First-principles data

formula & symmetry & functional & result \\
\hline
Sc2MgRh3 & P4/mmm & r2SCAN meta-GGA & orbital-resolved DOS at E$_F$ for Sc 3d (eV⁻¹ per Sc atom) 0.28; orbital-resolved DOS at E$_F$ for Rh 4d (eV⁻¹ per Rh atom) 0.20 \\
Lu$_6$Zn$_{23}$ & Fm$\bar{3}$m, no. 225 & r2SCAN meta-GGA & orbital-resolved DOS at E$_F$ for Lu 5d (eV⁻¹ per Lu atom) 0.68; orbital-resolved DOS at E$_F$ for Lu 4f (eV⁻¹ per Lu atom) 0.001; orbital-resolved DOS at E$_F$ for Zn 3d (eV⁻¹ per Zn atom) 0.008 \\
Y$_3$In$_2$Al$_4$ & C2/m, no. 12 & r2SCAN meta-GGA & orbital-resolved DOS at E$_F$ for Y 4d (eV⁻¹ per Y atom) 0.61; orbital-resolved DOS at E$_F$ for In 5s (eV⁻¹ per In atom) 0.025; orbital-resolved DOS at E$_F$ for In 5p (eV⁻¹ per In atom) 0.19; orbital-resolved DOS at E$_F$ for Al 3p (eV⁻¹ per Al atom) 0.17 \\
ScNiCuSi2 & I-4m2 & r2SCAN meta-GGA & orbital-resolved DOS at E$_F$ for Sc 3d (eV⁻¹ per Sc atom) 0.55; orbital-resolved DOS at E$_F$ for Ni 3d (eV⁻¹ per Ni atom) 0.44; orbital-resolved DOS at E$_F$ for Cu 3d (eV⁻¹ per Cu atom) 0.12; orbital-resolved DOS at E$_F$ for Si 3p (eV⁻¹ per Si atom) 0.24 \\
Ni$_9$Ge$_4$B$_2$ & I$\bar{4}$2m, no. 121 & r2SCAN meta-GGA & orbital-resolved DOS at E$_F$ for Ni 3d (eV⁻¹ per Ni atom) 0.42; orbital-resolved DOS at E$_F$ for Ge 4s (eV⁻¹ per Ge atom) 0.040; orbital-resolved DOS at E$_F$ for Ge 4p (eV⁻¹ per Ge atom) 0.25; orbital-resolved DOS at E$_F$ for B 2p (eV⁻¹ per B atom) 0.18 \\
Cu$_5$AlGe & P4/mmm, no. 123 & r2SCAN meta-GGA & orbital-resolved DOS at E$_F$ for Cu 3d (eV⁻¹ per Cu atom) 0.11; orbital-resolved DOS at E$_F$ for Al 3p (eV⁻¹ per Al atom) 0.48; orbital-resolved DOS at E$_F$ for Ge 4s (eV⁻¹ per Ge atom) 0.057; orbital-resolved DOS at E$_F$ for Ge 4p (eV⁻¹ per Ge atom) 0.48 \\
Ti$_2$RhAuAl$_2$ & P$\bar{6}$m2, no. 187 & r2SCAN meta-GGA & orbital-resolved DOS at E$_F$ for Ti 3d (eV⁻¹ per Ti atom) 0.84; orbital-resolved DOS at E$_F$ for Rh 4d (eV⁻¹ per Rh atom) 0.32; orbital-resolved DOS at E$_F$ for Au 5d (eV⁻¹ per Au atom) 0.10; orbital-resolved DOS at E$_F$ for Al 3p (eV⁻¹ per Al atom) 0.25 \\
Y$_5$Cr$_2$C$_7$ & Cmmm, no. 65 & r2SCAN meta-GGA & orbital-resolved DOS at E$_F$ for Y 4d (eV⁻¹ per Y atom) 0.31; orbital-resolved DOS at E$_F$ for Cr 3d (eV⁻¹ per Cr atom) 0.70; orbital-resolved DOS at E$_F$ for C 2p (eV⁻¹ per C atom) 0.086 \\
Mg$_2$ZrPt$_9$ & P4/mmm, no. 123 & r2SCAN meta-GGA & orbital-resolved DOS at E$_F$ for Zr 4d (eV⁻¹ per Zr atom) 0.28; orbital-resolved DOS at E$_F$ for Pt 5d (eV⁻¹ per Pt atom) 0.79 \\
BaSrMgGa & F$\bar{4}$3m, no. 216 & r2SCAN meta-GGA & orbital-resolved DOS at E$_F$ for Ba 5d (eV⁻¹ per Ba atom) 0.81; orbital-resolved DOS at E$_F$ for Sr 4d (eV⁻¹ per Sr atom) 0.68; orbital-resolved DOS at E$_F$ for Ga 4s (eV⁻¹ per Ga atom) 0.038; orbital-resolved DOS at E$_F$ for Ga 4p (eV⁻¹ per Ga atom) 1.82 \\
Ni$_3$Zn$_2$P & R$\bar{3}$m, no. 166 & r2SCAN meta-GGA & orbital-resolved DOS at E$_F$ for Ni 3d (eV⁻¹ per Ni atom) 0.67; orbital-resolved DOS at E$_F$ for Zn 3d (eV⁻¹ per Zn atom) 0.007; orbital-resolved DOS at E$_F$ for P 3p (eV⁻¹ per P atom) 0.38 \\
La$_2$Pd$_5$Zn$_4$ & Fmmm, no. 69 & r2SCAN meta-GGA & orbital-resolved DOS at E$_F$ for La 5d (eV⁻¹ per La atom) 0.81; orbital-resolved DOS at E$_F$ for La 4f (eV⁻¹ per La atom) 0.11; orbital-resolved DOS at E$_F$ for Pd 4d (eV⁻¹ per Pd atom) 0.13; orbital-resolved DOS at E$_F$ for Zn 3d (eV⁻¹ per Zn atom) 0.009 \\
LaYPdAg & F-43m & r2SCAN meta-GGA & orbital-resolved DOS at E$_F$ for La 5d (eV⁻¹ per La atom) 0.86; orbital-resolved DOS at E$_F$ for La 4f (eV⁻¹ per La atom) 0.12; orbital-resolved DOS at E$_F$ for Y 4d (eV⁻¹ per Y atom) 0.98; orbital-resolved DOS at E$_F$ for Pd 4d (eV⁻¹ per Pd atom) 0.22; orbital-resolved DOS at E$_F$ for Ag 4d (eV⁻¹ per Ag atom) 0.070 \\
Zr$_3$Co$_2$RuGa$_3$ & P$\bar{6}$2m, no. 189 & r2SCAN meta-GGA & orbital-resolved DOS at E$_F$ for Zr 4d (eV⁻¹ per Zr atom) 0.64; orbital-resolved DOS at E$_F$ for Co 3d (eV⁻¹ per Co atom) 0.53; orbital-resolved DOS at E$_F$ for Ru 4d (eV⁻¹ per Ru atom) 0.45; orbital-resolved DOS at E$_F$ for Ga 4s (eV⁻¹ per Ga atom) 0.014; orbital-resolved DOS at E$_F$ for Ga 4p (eV⁻¹ per Ga atom) 0.40 \\
LaCu$_3$Si$_2$ & C2/m, no. 12 & r2SCAN meta-GGA & orbital-resolved DOS at E$_F$ for La 5d (eV⁻¹ per La atom) 0.45; orbital-resolved DOS at E$_F$ for La 4f (eV⁻¹ per La atom) 0.078; orbital-resolved DOS at E$_F$ for Cu 3d (eV⁻¹ per Cu atom) 0.11; orbital-resolved DOS at E$_F$ for Si 3p (eV⁻¹ per Si atom) 0.37 \\
CsRb$_2$Cu$_2$Cl$_6$ & C2/m, no. 12 & r²SCAN+U+rVV10 & orbital-resolved DOS at E$_F$ for Cu 3d (eV⁻¹ per Cu atom) 1.72; orbital-resolved DOS at E$_F$ for Cl 3p (eV⁻¹ per Cl atom) 0.33 \\
Nb2Mn3Ni & P63/mmc & r2SCAN meta-GGA & orbital-resolved DOS at E$_F$ for Nb 4d (eV⁻¹ per Nb atom) 1.37; orbital-resolved DOS at E$_F$ for Mn 3d (eV⁻¹ per Mn atom) 0.60; orbital-resolved DOS at E$_F$ for Ni 3d (eV⁻¹ per Ni atom) 0.50 \\
MgPd$_3$Au$_{12}$ & P4/mmm, no. 123 & r2SCAN meta-GGA & orbital-resolved DOS at E$_F$ for Pd 4d (eV⁻¹ per Pd atom) 0.24; orbital-resolved DOS at E$_F$ for Au 5d (eV⁻¹ per Au atom) 0.12 \\
Y$_5$Si$_2$Sb & I4/mcm, no. 140 & r2SCAN meta-GGA & orbital-resolved DOS at E$_F$ for Y 4d (eV⁻¹ per Y atom) 0.91; orbital-resolved DOS at E$_F$ for Si 3p (eV⁻¹ per Si atom) 0.22; orbital-resolved DOS at E$_F$ for Sb 5s (eV⁻¹ per Sb atom) 0.009; orbital-resolved DOS at E$_F$ for Sb 5p (eV⁻¹ per Sb atom) 0.069 \\
Li$_2$MnVSe$_4$ & P2/m, no. 10 & r2SCAN meta-GGA & orbital-resolved DOS at E$_F$ for Mn 3d (eV⁻¹ per Mn atom) 0.38; orbital-resolved DOS at E$_F$ for V 3d (eV⁻¹ per V atom) 0.82; orbital-resolved DOS at E$_F$ for Se 4p (eV⁻¹ per Se atom) 0.34 \\
VRuRhAl & F$\bar{4}$3m, no. 216 & r2SCAN meta-GGA & orbital-resolved DOS at E$_F$ for V 3d (eV⁻¹ per V atom) 2.44; orbital-resolved DOS at E$_F$ for Ru 4d (eV⁻¹ per Ru atom) 0.39; orbital-resolved DOS at E$_F$ for Rh 4d (eV⁻¹ per Rh atom) 0.73; orbital-resolved DOS at E$_F$ for Al 3p (eV⁻¹ per Al atom) 0.041 \\
Ni$_5$SiP & P4/mmm, no. 123 & r2SCAN meta-GGA & orbital-resolved DOS at E$_F$ for Ni 3d (eV⁻¹ per Ni atom) 0.62; orbital-resolved DOS at E$_F$ for Si 3p (eV⁻¹ per Si atom) 0.45; orbital-resolved DOS at E$_F$ for P 3p (eV⁻¹ per P atom) 0.31 \\
Y2PdAs2 & P63mc & r2SCAN meta-GGA & orbital-resolved DOS at E$_F$ for Y 4d (eV⁻¹ per Y atom) 0.23; orbital-resolved DOS at E$_F$ for Pd 4d (eV⁻¹ per Pd atom) 0.062; orbital-resolved DOS at E$_F$ for As 4s (eV⁻¹ per As atom) 0.001; orbital-resolved DOS at E$_F$ for As 4p (eV⁻¹ per As atom) 0.051 \\
Sc$_3$AlB$_4$ & Pmmm, no. 47 & r2SCAN meta-GGA & orbital-resolved DOS at E$_F$ for Sc 3d (eV⁻¹ per Sc atom) 0.46; orbital-resolved DOS at E$_F$ for Al 3p (eV⁻¹ per Al atom) 0.11; orbital-resolved DOS at E$_F$ for B 2p (eV⁻¹ per B atom) 0.12 \\
VPdPtAu & P4mm & r2SCAN meta-GGA & orbital-resolved DOS at E$_F$ for V 3d (eV⁻¹ per V atom) 1.55; orbital-resolved DOS at E$_F$ for Pd 4d (eV⁻¹ per Pd atom) 0.42; orbital-resolved DOS at E$_F$ for Pt 5d (eV⁻¹ per Pt atom) 0.52; orbital-resolved DOS at E$_F$ for Au 5d (eV⁻¹ per Au atom) 0.17 \\
Na2FePdO4 & P2/m & r²SCAN+U & orbital-resolved DOS at E$_F$ for Fe 3d (eV⁻¹ per Fe atom) 0.005; orbital-resolved DOS at E$_F$ for Pd 4d (eV⁻¹ per Pd atom) 0.13; orbital-resolved DOS at E$_F$ for O 2p (eV⁻¹ per O atom) 0.038 \\
Hg3GaBr & C2 & r²SCAN+rVV10 & orbital-resolved DOS at E$_F$ for Hg 5d (eV⁻¹ per Hg atom) 0.010; orbital-resolved DOS at E$_F$ for Ga 4s (eV⁻¹ per Ga atom) 0.12; orbital-resolved DOS at E$_F$ for Ga 4p (eV⁻¹ per Ga atom) 0.36; orbital-resolved DOS at E$_F$ for Br 4p (eV⁻¹ per Br atom) 0.078 \\
Zr3Zn4Ga2 & C2/m & r2SCAN meta-GGA & orbital-resolved DOS at E$_F$ for Zr 4d (eV⁻¹ per Zr atom) 0.87; orbital-resolved DOS at E$_F$ for Zn 3d (eV⁻¹ per Zn atom) 0.015; orbital-resolved DOS at E$_F$ for Ga 4s (eV⁻¹ per Ga atom) 0.006; orbital-resolved DOS at E$_F$ for Ga 4p (eV⁻¹ per Ga atom) 0.14 \\
Nb4RuIr3 & Pmmm & r2SCAN meta-GGA & orbital-resolved DOS at E$_F$ for Nb 4d (eV⁻¹ per Nb atom) 0.95; orbital-resolved DOS at E$_F$ for Ru 4d (eV⁻¹ per Ru atom) 0.72; orbital-resolved DOS at E$_F$ for Ir 5d (eV⁻¹ per Ir atom) 0.45 \\
La$_2$TiPt$_3$Ge$_4$ & P$\bar{4}$m2, no. 115 & r2SCAN meta-GGA & orbital-resolved DOS at E$_F$ for La 5d (eV⁻¹ per La atom) 0.44; orbital-resolved DOS at E$_F$ for La 4f (eV⁻¹ per La atom) 0.073; orbital-resolved DOS at E$_F$ for Ti 3d (eV⁻¹ per Ti atom) 1.27; orbital-resolved DOS at E$_F$ for Pt 5d (eV⁻¹ per Pt atom) 0.23; orbital-resolved DOS at E$_F$ for Ge 4s (eV⁻¹ per Ge atom) 0.031; orbital-resolved DOS at E$_F$ for Ge 4p (eV⁻¹ per Ge atom) 0.24 \\
YMgAg$_4$Al$_2$ & R$\bar{3}$m, no. 166 & r2SCAN meta-GGA & orbital-resolved DOS at E$_F$ for Y 4d (eV⁻¹ per Y atom) 1.15; orbital-resolved DOS at E$_F$ for Ag 4d (eV⁻¹ per Ag atom) 0.066; orbital-resolved DOS at E$_F$ for Al 3p (eV⁻¹ per Al atom) 0.62 \\
K$_2$LiNiBr$_6$ & R$\bar{3}$m, no. 166 & r²SCAN+U+rVV10 & orbital-resolved DOS at E$_F$ for Ni 3d (eV⁻¹ per Ni atom) 0.15; orbital-resolved DOS at E$_F$ for Br 4p (eV⁻¹ per Br atom) 0.43 \\